{"formula": "Ru4AsP", "sg": "P4mm", "case": "Ge substituting for As, 1 in 4", "xc": "r2SCAN meta-GGA", "DOS within ~0.4 eV of EF [states/eV per atom]": 0.951}
{"formula": "Si3Ge5", "sg": "P-42m, no. 111", "case": "with -1% equibiaxial strain applied parallel to (001)", "xc": "GGA-PBE", "lattice parameter along the a axis [Å]": 5.593, "lattice parameter c [Å]": 5.688}